First-principles data

Task: estimate the r2SCAN on r2SCAN+rVV10 geometries result for a surface Pt atom (bonded to 9 Pt, and to N and 3 Si of the adsorbate; 0.1 Å below the adsorbate-free surface's top heavy atom) beside reacted trisilylamine (split into H3NSi3 (on Pt) and 6 × H (on Pt)) on pristine platinum (111) substrate (adsorbate coverage of 0.94 per nm²) (remark: other products may be lower).
Answer: atoms-in-molecules (AIM) charge on Pt in the ground state -0.08 e and net Bader charge of the core-ionized platinum atom, core-hole charge included 0.01 e

Q: What does DFT (PBEsol) give for polar o-phase ZrO₂ (Pca21, No. 29) with anion-site fractions of 1.56% N and 1.56% F (Zr₃₂O₆₂NF cell at zero stress, coherent polarization reversal along the Pbcm pathway, O ions moving across the cation planes) (remark: the same calculation in r2SCAN+rVV10 missed its lab check; real films switch at far lower fields)?
A: The intrinsic switching field from the maximum slope of the energy path, forward is 14.7 MV/cm and the Ec,int from the path's maximum slope, backward direction is 14.7 MV/cm.

Task: estimate the rev-vdW-DF2//r2SCAN+rVV10 result for the ligand transfer F* + HCl → Cl* + HF, which hands Cl to a top Pb atom (originally bonded to 7 F) on (111) face of β-PbF₂ (periodic surface cell, 1.35 nm² in area) (remark: r2SCAN+rVV10 missed its lab check on barriers; a higher saddle may lie on the way; may include a rearrangement of the surface; no saddle was found; other bonds change too).
Answer: forward activation energy, relative to the initial state (IS) 0.65 eV

Task: estimate the collision-limit rate theory on CCSD(T)//ωB97X-D3(BJ) result for the reaction of In(CH₃O)₂F with CH₃OH to form In(CH₃O)₃ and HF in the gas phase (remark: the same calculation in ωB97M-V missed its lab check on rates; no saddle was found, and the real rate may be far lower).
Answer: log10 of an upper limit on the rate constant (cm³ molecule⁻¹ s⁻¹) at 100 °C in the high-pressure limit -14.5, log10 of an upper limit on the rate constant (cm³ molecule⁻¹ s⁻¹) at 200 °C in the high-pressure limit -13.7, log10 of an upper limit on the rate constant (cm³ molecule⁻¹ s⁻¹) at 300 °C in the high-pressure limit -13.1 and log10 of an upper limit on the rate constant (cm³ molecule⁻¹ s⁻¹) at 400 °C in the high-pressure limit -12.7

Task: estimate the DFT (PBEsol) result for the band of the W-O stretch of O bonded to C and W (mixed with the symmetric W-C stretch of C bonded to O, Ru and two W; one mode per cell) at the reacting site after the step Ru(dmbd)(CO)3 → Ru(dmbd)(CO)2* + CO* (dmbd = 2,3-dimethylbutadiene) on pristine W(110) slab (computational cell 1.1 nm² in area) (remark: the product may have lower forms).
Answer: average bond length for the stretching mode 2.105 Å

Q: What does LAK with a full core hole on r2SCAN geometries give for an O atom (neighbours Ga at 1.81 Å (which has 4 O), Zn at 1.92 Å (4 O), Ga at 1.95 Å (5 O)) in amorphous Ga-Zn-O with Ga:Zn = 1:1 (melt-quench model no. 4, without defects, 1 eV smearing, energy calibration from the experimental ZnO peak position) (remark: such values missed their lab check; a learned potential made the glass)?
A: The position of the 5th of 5 absorption peaks at the O K edge is 546.8 eV.

Q: What does r2SCAN meta-GGA give for Os_Ti in tetragonal strontium titanium oxide [I4/mcm, tetragonal] (spin magnetic moments of 0 and 1 μB in charge states +4 and +3, respectively) (remark: depends on the cell's size; may include a distortion of the host itself; such values missed their lab check)?
A: The E_rel (q = +4, from the q = +3 geometry) is 0.62 eV, the HR factor, q = +4, starting at the q = +3 geometry is 13, the effective mode energy in charge state +4, one-dimensional +4/+3 configuration coordinate is 33 meV, the E_rel (q = +3, from the q = +4 geometry) is 0.65 eV, the HR factor, q = +3, starting at the q = +4 geometry is 13 and the effective mode energy in charge state +3, one-dimensional +4/+3 configuration coordinate is 35 meV.

Q: What does HSE06 hybrid DFT give for Be on Al's site in wurtzite AlN [P63mc] (charge 0, spin 1/2, about C3v symmetry, nucleus: Be with 3 N at 1.72 Å, part of the defect, 2.57 Å from the atom with the most spin)?
A: The isotropic ⁹Be HFCC a_iso is 1.30 MHz, the dipolar hyperfine coupling constant T of ⁹Be (A∥ = a_iso + 2T) is -0.59 MHz, the ⁹Be quadrupole coupling constant is 2.00 MHz, the nuclear quadrupole coupling asymmetry η is 0.00, the site spin magnetisation (Voronoi-cell integration) is 0.007 electrons and the integrated s spin density inside the atomic PAW sphere is -0.001 electrons.

Task: estimate the ωB97X-D3(BJ) result for the gas-phase ligand exchange BH(CH3)2 + SiH4 → BH2CH3 + SiH3CH3.
Answer: r_B–H (new bond in product 1) 1.20 Å, BO_Mayer(B–H) of the new bond in product 1 0.98, first product's Hirshfeld charge on boron 0.18 e, length of the new silicon–carbon bond in the second reaction product 1.87 Å, Mayer's bond order for the new silicon-carbon bond in the second-listed product 1.10 and Hirshfeld charge on Si in the second product 0.31 e

Task: estimate the r2SCAN meta-GGA result for Mn-for-Ni substitution at the Σ5 (310)[001] STGB of fluorite NiSi₂ (Ni substitutional site, 3.0 Å off the boundary plane, 1 solute/0.92 nm²) (remark: not checked against measurements).
Answer: segregation energy E_seg (zero: solute substituting in bulk NiSi₂, negative: bound) 0.79 eV

Q: What does TASK give for a near-interface V_Si in the Si(001)/SiO₂ system, interface model 3 (3.4 Å into Si from interface 1, 4-fold Si-coordinated site) (remark: one site in one model; one charge is only metastable; includes a wider rearrangement of the stack; the same calculation in HSE06 missed its lab check)?
A: The -1/-2 trap level above the silicon valence band edge is 1.17 eV.

Q: What does G0W0@ωB97X-D3(BJ)//ωB97X-D3(BJ) give for gaseous IrMeCl3 (name: trichloro(methyl)iridium) (remark: not checked against measurements)?
A: The electron binding energy of occupied level 13, numbered downward from the highest with degenerate levels taken together is 14.5 eV, the electron binding energy of occupied level 14, numbered downward from the highest with degenerate levels taken together is 14.5 eV, the electron binding energy of occupied level 15, numbered downward from the highest with degenerate levels taken together is 14.9 eV, the electron binding energy of occupied level 16, numbered downward from the highest with degenerate levels taken together is 15.6 eV, the electron binding energy of occupied level 17, numbered downward from the highest with degenerate levels taken together is 23.3 eV and the electron binding energy of occupied level 18, numbered downward from the highest with degenerate levels taken together is 24.8 eV.

Q: What does r2SCAN+rVV10 give for Pca2₁ HfO₂ with 6.25% Ti on the cation sites ((001) film, biaxial strain ε = 0%, one Hf₃₀Ti₂O₆₄ quasirandom cell, lowest-lying unconstrained +P to −P path found, 32 f.u.) (remark: not checked against measurements)?
A: The switching barrier Eb is 36.0 meV per formula unit.

Task: estimate the PBEsol ΔSCF on HSE06 geometries result for a Ge atom (bonded to 3 Ge at 2.50 to 2.54 Å; 0.0 Å from the defect's centre; 0.2 Å into the Ge from the interface) at a Ge dangling bond (backed by three Ge) (charge -1; 0.2 Å into the Ge from the interface) in a stack of HfO2 on Ge(001) (remark: atoms' shifts narrowly missed their lab check; one small model of the interface; includes a wider rearrangement of the stack).
Answer: Ge 2p binding energy shift with respect to the same atom without the defect -0.64 eV, initial-state part of the defect-induced Ge 2p BE shift (same atom, with vs. without the defect) -0.56 eV and final-state term of ΔEB(Ge 2p) relative to the same atom in the defect-free model -0.08 eV

Q: What does r2SCAN-D4//rev-vdW-DF2 give for the sublimation Sr2(C9H19N4)4(s) → Sr2(C9H19N4)4(g) (C9H19N4 has SMILES CC(=CC(C)=NN(C)C)[N-]N(C)C) (molecular crystal, SG P21/c, 2 f.u./primitive cell) (remark: the same calculation in rev-vdW-DF2 missed its lab check on differences between like compounds)?
A: The sublimation energy at 0 K without ZPE is 209.2 kJ/mol, the enthalpy of sublimation at 298 K, estimated as the static sublimation energy minus 2RT is 204.3 kJ/mol and the DFT-D4 dispersion term in the electronic sublimation energy is 144.0 kJ/mol.

Q: What does HISS give for gallium vacancy in the vicinity of the interface between a pseudomorphic Al₀.₅Ga₀.₅N layer and GaN(0001) (interface 2: N-polar GaN(0001̄) against Al₀.₅Ga₀.₅N, site 4.2 Å into GaN with 4 N neighbours) (remark: one site in one model; the defect moves or rebonds away from this site; the same calculation in HSE06 missed its lab check)?
A: The U_eff (q = +3) is 0.88 eV.

Q: What does r2SCAN meta-GGA give for Zn₂SnO₄ (P₄₁₂₂) with 6.25% of the Sn atoms replaced by Ge (7.7×10²⁰ cm⁻³) (periodic array of neutral dopants, at the undoped r2SCAN lattice, site symmetry 2) (remark: not checked against measurements)?
A: The average bond length around Ge is 1.938 Å, the distance from Ge to its closest neighboring atom is 1.884 Å, the longest Ge nearest-neighbor bond length is 1.987 Å, the Ge off-centering distance is 0.02 Å and the mean nearest-neighbour distance at the substitution site in the pristine host is 2.076 Å.

Q: What does PBE0-D3(BJ)//ωB97X-D3(BJ) give for the gas-phase dissociative electron attachment e⁻ + MgCp2(NH3) → MgCp(NH3) + Cp⁻ (remark: not checked against measurements)?
A: The thermodynamic threshold (T = 0 K) is 1.51 eV.

Q: What does r2SCAN on r2SCAN+rVV10 geometries give for a surface N atom (bonded to 4 Ta, and to Si of the adsorbate; 0.4 Å above the adsorbate-free surface's top heavy atom) beside reacted SiMe3(OMe) (split into C3H9Si (on N) and CH3O (on Ta)) on adsorbate-free cubic-phase TaN(100) with structural distortion (adsorbate coverage of 0.65 per nm²) (remark: the thin slab distorts; the surface is metastable, as it has a lower form; other products may be lower)?
A: The atoms-in-molecules (AIM) charge on N in the ground state is -1.87 e and the net Bader charge of the core-ionized nitrogen atom, core-hole charge included is -1.54 e.

Task: estimate the r2SCAN+rVV10 result for the reaction SiHCl3 → SiHCl2* + Cl* (dissociative adsorption) on bare TiN(100) surface (slab model with a 1.16 nm² lateral cell).
Answer: qB(reacting Ti, TS) 1.86 e, qB(reacting N, TS) -2.16 e, qB(reacting Si, TS) 2.96 e and qB(reacting Cl, TS) -0.74 e

Q: What does r2SCAN ΔSCF on r2SCAN+rVV10 geometries give for a Ga atom (in a molecule with no bond to the surface; bonded to C) of intact adsorbed GaMe on OH-terminated α-cristobalite SiO₂(101) bearing 4.9 single Si–OH groups per square nanometer (adsorbate coverage of 0.61 per nm²) (remark: its lab check passed, but had no case like this; its calibration, in a metal, may not carry over; at best metastable, as a reacted form is lower)?
A: The Ga 2p3/2 binding energy (referenced to the vacuum level of the adsorbate-free surface, calibrated to one measured line) is 1122.72 eV.

Q: What does DD-r2SCAN give for Ir_Ga in wurtzite gallium(III) nitride [P6₃mc, hexagonal] (most stable geometry for each charge state) (remark: not checked against measurements)?
A: The (0/+) CTL above the VBM is 2.11 eV, the pressure dependence of the (+1/0) level above EV, d(ET − EV)/dP is 5 meV/GPa and the linear pressure coefficient of E_CBM − ε(+1/0) is 33 meV/GPa.

Task: estimate the rev-vdW-DF2 result for solid Cu(hfac)2(C5H6N2) (C5H6N2 has SMILES Cc1ccncn1) (molecular crystal, SG I41/a, 8 f.u./primitive cell) (remark: this method missed its lab check on differences between like compounds; this functional's sublimation energies depend on the pseudopotentials).
Answer: sublimation energy at 0 K without ZPE 143.8 kJ/mol, enthalpy of sublimation at 298 K, estimated as the static sublimation energy minus 2RT 138.9 kJ/mol, ΔE (crystal → unrelaxed gas-phase molecules) 159.2 kJ/mol and monomer relaxation energy E(optimized) − E(crystal geometry) -15.3 kJ/mol

Task: estimate the LAK on r2SCAN geometries result for a Ga atom (bonded to 4 O; 3.42 Å from the defect) at an O vacancy (charge +2; the missing O was bonded to 3 In; nearest metals In at 2.4 Å, In at 2.5 Å, In at 3.0 Å, Zn at 3.1 Å and In at 3.2 Å) in amorphous In-Ga-Zn oxide (In:Ga:Zn = 3:1:1) (remark: such values missed their lab check; a learned potential made the glass).
Answer: ⁷¹Ga quadrupole coupling C_Q (eQV_zz/h) 19.7 MHz

Task: estimate the r2SCAN+rVV10 on rescaled rev-vdW-DF2 geometries result for a substitutional Mg atom in the topmost atomic layer of the stepped Ru(101̄5) surface (remark: the same calculation in rev-vdW-DF2 missed its lab check on pure metals).
Answer: energy to replace one ruthenium atom with magnesium using the elemental solids as reservoirs -1.48 eV and solute segregation energy (zero at the corresponding site 3.9 Å deep, negative where this site is more stable) -1.96 eV

Q: What does ωB97M-V/C-PCM//B3LYP-D4 give for the aqueous SiF₃-Ge(SiH₃)₃ + HF reaction (Si–Ge cleavage, SiGe cluster model) (with 3 extra explicit water molecules and 1 M etchant, via an associative route) (remark: this method missed its lab check)?
A: The G_rel of the reactant complex (RC) at 25 °C, with the infinitely separated reactants set to zero is 32.0 kJ/mol, the relative Gibbs energy of intermediate 1 (adduct, 25 °C, separated reactants = 0) is 19.3 kJ/mol, the ΔG‡(TS2) with respect to the separated reactants for Si–Ge bond scission at 25 °C is 80.4 kJ/mol, the Gibbs free energy of the second intermediate (bond cleaved, new group on the central atom) relative to the separated reactants at 25 °C is 68.3 kJ/mol and the G(product complex) − G(separated reactants) at 25 °C is -61.2 kJ/mol.

Q: What does LAK on r2SCAN geometries give for an O atom (bonded to 1 In and 2 Ga; 2.75 Å from the defect) at interstitial H (charge +1; as a hydroxyl; nearest metals Ga at 2.5 Å, In at 2.6 Å, Ga at 2.6 Å, Ga at 2.7 Å and In at 2.8 Å) in amorphous In-Ga-O with In:Ga = 1:1 (remark: such values missed their lab check; a learned potential made the glass; includes a lasting rearrangement of the glass)?
A: The ¹⁷O C_Q is 5.36 MHz.

Q: What does HISS give for a substitutional fluorine impurity (F_O) in low-density (4.75 g cm⁻³) amorphous InGaZnO₄ (fourfold-coordinated O site, originally 1.88 Å from Ga, 2.01 Å from Zn, 2.26 and 2.45 Å from two In, Fermi level at the bottom of the conduction band, ½F₂ and ½O₂ as references) (remark: a learned potential made the glass; not checked against measurements; one site in one model; includes a lasting rearrangement of the glass)?
A: The E_f (q = +1) is -0.67 eV.

Task: estimate the r2SCAN + transition-state theory with r2SCAN vibrations result for Al₃Hf [I4/mmm, tetragonal] (0.2 at% Al above stoichiometry, D0_22 (tI8) polymorph) (remark: this method missed its lab check on diffusion in compounds; a lower path may exist).
Answer: Arrhenius activation energy of the c-axis mass-transport diffusion coefficient of Hf (not the tracer coefficient) at 300 °C 4.92 eV, log₁₀(Dc / cm² s⁻¹) for net Hf transport at 100 °C (non-tracer) -68.1, log₁₀(Dc / cm² s⁻¹) for net Hf transport at 300 °C (non-tracer) -45.0, log₁₀(Dc / cm² s⁻¹) for net Hf transport at 400 °C (non-tracer) -38.5, D0 of Hf for net transport (not tracer), ∥ c 0.02 cm²/s and activation volume ΔV* of the net-transport diffusion coefficient of Hf along c (not the tracer coefficient) 1.17 atomic volumes

Task: estimate the HSE06 on r2SCAN geometries result for an O atom (bonded to 1 In, 1 Ga and 2 Zn; 3.78 Å from the defect) at an O vacancy with one H 3.3 Å away (charge -1; as H on metal; the missing O was bonded to 2 Ga and 1 Zn; the metals nearest to the vacant site are In at 1.5 Å, Ga at 1.8 Å, Zn at 2.1 Å, In at 3.2 Å and Ga at 3.3 Å) in amorphous In-Ga-Zn oxide (In:Ga:Zn = 1:2:1) (remark: such values missed their lab check; a learned potential made the glass; metals trap two of the electrons, and in HSE06 such forms are almost never as stable as charge +1; the sign means little, as η is near 1).
Answer: ¹⁷O C_Q -2.40 MHz

Task: estimate the LDA + Kubo-Greenwood on PBEsol geometries result for a random distribution of Mo on the Al sublattice of copper dialuminide (CuAl₂) [I4/mcm, tetragonal] (c = 6.2/100 per lattice site, or 9% relative to Al sites only, static ions, directional average).
Answer: residual (zero-temperature) resistivity 89.2 micro-ohm cm and ratio of residual resistivity ρ0 to defect content 14 μΩ cm per % of sites

Q: What does r2SCAN meta-GGA give for the Ca_Zr-Nb_Zr complex in m-zirconium oxide (charge state -1) (remark: such values missed their lab check)?
A: The initial-state ΔEB(O 1s), defective minus perfect crystal, for a single atom 3.0 Å from the defect centre (lower signed value of 2 site types there) is -0.44 eV, the initial-state O 1s core-level binding energy shift relative to the pristine crystal for an atom 3.0 Å from the defect center (higher value of 2 inequivalent site types at that distance) is 0.07 eV, the O 1s binding energy shift relative to defect-free bulk in the initial-state approximation (single atom 3.4 Å from the defect centre) is -0.62 eV, the initial-state ΔEB(O 1s), defective minus perfect crystal, for a single atom 3.8 Å from the defect centre (lower signed value of 2 site types there) is -0.55 eV, the initial-state O 1s core-level binding energy shift relative to the pristine crystal for an atom 3.8 Å from the defect center (higher value of 2 inequivalent site types at that distance) is 0.00 eV and the O 1s binding energy shift relative to defect-free bulk in the initial-state approximation (single atom 4.0 Å from the defect centre) is 0.09 eV.